Task: estimate the rev-vdW-DF2//r²SCAN+rVV10 result for the reaction Cl* + H* → HCl(g) (recombinative desorption) at neighbouring atoms of two dimers in one row (Si-Cl and Si-H) on otherwise H-covered Si(001)-2×1, calculated in a cell of four dimers (A = 1.18 nm² per surface cell) (remark: r2SCAN+rVV10 missed its lab check on barriers; a lower path may exist; the saddle may be that of another motion).
Answer: activation barrier 2.84 eV, reverse barrier (from the adsorbed products) 0.01 eV and overall barrier (largest rise from any state to a later one, desorption included) 3.10 eV